Computed values

CdSnCl6 in R-3
functional: PET-OMat-S (machine-learned potential)
volume: 26 Å³/atom

MgTaPt2 in Fm-3m
functional: r2SCAN
formation energy from the elements: -0.7 eV per atom